Q: What does r²SCAN give for PbSSc3 in Pnma?
A: The shear modulus is 41 GPa and the Young's modulus is 105 GPa.

Q: What does r²SCAN+D4 give for Ge2Te in Cmcm?
A: The shear modulus is 20 GPa and the Young's modulus is 50 GPa.

Q: What does r²SCAN+rVV10 give for AsInSe in C2/m?
A: The shear modulus is 15 GPa and the Young's modulus is 39 GPa.

Task: estimate the r²SCAN+rVV10 result for Bi2GaIn in I-42d.
Answer: shear modulus 20 GPa and Young's modulus 51 GPa

Task: estimate the r²SCAN+U+rVV10 result for O3SiZr in R-3.
Answer: shear modulus 52 GPa and Young's modulus 135 GPa

Q: What does r²SCAN+D4 give for Y2SCl2 in R-3m?
A: The shear modulus is 13 GPa and the Young's modulus is 35 GPa.

Task: estimate the r²SCAN result for Cd5Li2O5 in Amm2.
Answer: shear modulus 23 GPa and Young's modulus 64 GPa

Task: estimate the r²SCAN result for C2KN5O2 in P21/c.
Answer: shear modulus 7 GPa and Young's modulus 19 GPa

Task: estimate the r²SCAN result for ScTe5 in P-1.
Answer: shear modulus 13 GPa and Young's modulus 31 GPa

Task: estimate the r²SCAN result for FeIrO4 in Cmmm.
Answer: shear modulus 92 GPa and Young's modulus 242 GPa

Q: What does r²SCAN give for BaLuCuFeO5 in P4mm?
A: The shear modulus is 65 GPa and the Young's modulus is 165 GPa.

Task: estimate the r²SCAN+U result for NiVO4 in C2/m.
Answer: shear modulus 56 GPa and Young's modulus 147 GPa

Q: What does r²SCAN give for MgMnSi in P4/nmm?
A: The shear modulus is 48 GPa and the Young's modulus is 118 GPa.

Q: What does r²SCAN give for Ba3In2P4 in C2/c?
A: The shear modulus is 23 GPa and the Young's modulus is 59 GPa.

Q: What does r²SCAN+rVV10 give for P2Sr3 in I-42d?
A: The shear modulus is 24 GPa and the Young's modulus is 60 GPa.

Task: estimate the r²SCAN+U result for CuLi4Ni3O16P4 in Pm.
Answer: shear modulus 60 GPa and Young's modulus 152 GPa